DFT results

bare RuAl(110), surface Ru atom (bonded to 6 Al and 4 Ru, and to N of the adsorbate; 0.1 Å above the adsorbate-free surface's top heavy atom) beside intact adsorbed pyridine, coverage 1.00 per nm² by r²SCAN+rVV10 -> shortest Ru-Al bond distance 2.57 Å, maximum Ru–Al bond length 2.66 Å, smallest bonded Ru–Ru distance 2.96 Å, max. Ru-Ru bond distance 3.08 Å, bond length between surface Ru and adsorbate N 2.19 Å